{"compound": "Lu3Ni7B2", "space_group": "P63/mmc", "method": "r2SCAN meta-GGA", "states at the Fermi level per eV per atom of its element (Lu 5d)": 0.39, "states at the Fermi level per eV per atom of its element (Lu 4f)": 0.003, "states at the Fermi level per eV per atom of its element (Ni 3d)": 0.40, "states at the Fermi level per eV per atom of its element (B 2p)": 0.29}
{"compound": "Sc3ZnC", "space_group": "Imma", "method": "r2SCAN meta-GGA", "states at the Fermi level per eV per atom of its element (Sc 3d)": 1.10, "states at the Fermi level per eV per atom of its element (Zn 3d)": 0.014, "states at the Fermi level per eV per atom of its element (C 2p)": 0.14}
{"compound": "Hf3Cu4Si4", "space_group": "Immm", "method": "r2SCAN meta-GGA", "states at the Fermi level per eV per atom of its element (Hf 5d)": 0.60, "states at the Fermi level per eV per atom of its element (Cu 3d)": 0.084, "states at the Fermi level per eV per atom of its element (Si 3p)": 0.12}
{"compound": "Cs2YHg3F12", "space_group": "R-3m", "method": "r2SCAN meta-GGA", "states at the Fermi level per eV per atom of its element (Y 4d)": 0.004, "states at the Fermi level per eV per atom of its element (Hg 5d)": 0.41, "states at the Fermi level per eV per atom of its element (F 2p)": 0.17}
{"compound": "Ca2LaSiN", "space_group": "P4/mmm", "method": "r2SCAN meta-GGA", "states at the Fermi level per eV per atom of its element (Ca 3d)": 0.010, "states at the Fermi level per eV per atom of its element (La 5d)": 0.031, "states at the Fermi level per eV per atom of its element (La 4f)": 0.007, "states at the Fermi level per eV per atom of its element (Si 3p)": 0.054, "states at the Fermi level per eV per atom of its element (N 2p)": 0.001}
{"compound": "ScAuGa2", "space_group": "P4/mmm", "method": "r2SCAN meta-GGA", "states at the Fermi level per eV per atom of its element (Sc 3d)": 0.66, "states at the Fermi level per eV per atom of its element (Au 5d)": 0.13, "states at the Fermi level per eV per atom of its element (Ga 4s)": 0.043, "states at the Fermi level per eV per atom of its element (Ga 4p)": 0.24}
{"compound": "LaCuIn4", "space_group": "Cmcm", "method": "r2SCAN meta-GGA", "states at the Fermi level per eV per atom of its element (La 5d)": 0.49, "states at the Fermi level per eV per atom of its element (La 4f)": 0.12, "states at the Fermi level per eV per atom of its element (Cu 3d)": 0.073, "states at the Fermi level per eV per atom of its element (In 5s)": 0.080, "states at the Fermi level per eV per atom of its element (In 5p)": 0.21}
{"compound": "YPd4Ge", "space_group": "Pmma", "method": "r2SCAN meta-GGA", "states at the Fermi level per eV per atom of its element (Y 4d)": 0.33, "states at the Fermi level per eV per atom of its element (Pd 4d)": 0.16, "states at the Fermi level per eV per atom of its element (Ge 4s)": 0.020, "states at the Fermi level per eV per atom of its element (Ge 4p)": 0.35}
{"compound": "ZrTiRh", "space_group": "P4/nmm", "method": "r2SCAN meta-GGA", "states at the Fermi level per eV per atom of its element (Zr 4d)": 0.49, "states at the Fermi level per eV per atom of its element (Ti 3d)": 0.60, "states at the Fermi level per eV per atom of its element (Rh 4d)": 0.42}
{"compound": "Pt9Al2Sn", "space_group": "P4/mmm", "method": "r2SCAN meta-GGA", "states at the Fermi level per eV per atom of its element (Pt 5d)": 0.66, "states at the Fermi level per eV per atom of its element (Al 3p)": 0.036, "states at the Fermi level per eV per atom of its element (Sn 5s)": 0.009, "states at the Fermi level per eV per atom of its element (Sn 5p)": 0.039}
{"compound": "Ti2TaTe6", "space_group": "C2/m", "method": "r2SCAN+rVV10", "states at the Fermi level per eV per atom of its element (Ti 3d)": 1.11, "states at the Fermi level per eV per atom of its element (Ta 5d)": 1.04, "states at the Fermi level per eV per atom of its element (Te 5s)": 0.009, "states at the Fermi level per eV per atom of its element (Te 5p)": 0.16}
{"compound": "TiTaFe2", "space_group": "P4/mmm", "method": "r2SCAN meta-GGA", "states at the Fermi level per eV per atom of its element (Ti 3d)": 0.35, "states at the Fermi level per eV per atom of its element (Ta 5d)": 0.48, "states at the Fermi level per eV per atom of its element (Fe 3d)": 0.46}